We ran MS2 on TiZrC2 in P4/mmm (remark: doubtful: it includes the strain energy of another functional's geometry) and found that its mixing enthalpy with respect to Fm-3m ZrC and Fm-3m TiC is 104.0 meV per atom.

When ZrTi3C4 in Pm-3m is calculated with MS2 (remark: doubtful: it includes the strain energy of another functional's geometry), the mixing enthalpy with respect to Fm-3m ZrC and Fm-3m TiC is 84.72 meV per atom.